Formula, System, Theory, Si-F distance (bond that the reaction forms) [Å], Si-F Mayer bond order (bond that the reaction forms)
post-reaction complex for the gas-phase ligand metathesis RuHF4 + SiH4 → RuH2F3 + SiH3F, quartet, ωB97X-V, 1.66, 0.82